formula; space group; case; theory; remark; result
rhombohedral MgSe2Zn; R-3m; at a pressure of 0.5 GPa; DFT-LDA; "doubtful; without LO-TO splitting"; top zone-centre optical mode 284 cm^-1
orthorhombic BaHf2O6Sr; Imm2; at a pressure of 10 GPa; r2SCAN meta-GGA; without LO-TO splitting; top zone-centre optical mode 871 cm^-1
Ca3PSb; Pmm2; -; HSE06@PBE; -; computed smallest valence-to-conduction band gap at the same k-point 0.996 eV
cubic AgAlCaLi; F-43m; -; PET-OMAD-S (machine-learned potential); without LO-TO splitting; top zone-centre optical mode 312 cm^-1
wurtzite AlSb; -; -0.5% (0001) biaxial strain; GGA-PBE; -; strain perpendicular to the (0001) plane 0.223 %
rhombohedral Li2NbO6Sb; R-3; -; MACE-MPA-0 (machine-learned potential); -; bulk modulus 132 GPa
PbGeSiS6; P2; -; SevenNet-l3i5 (machine-learned potential); -; volume 33.5 A^3/atom
rhombohedral GaInO4Zn; R3m; -; PBEsol+D3(BJ); without LO-TO splitting; top zone-centre optical mode 641 cm^-1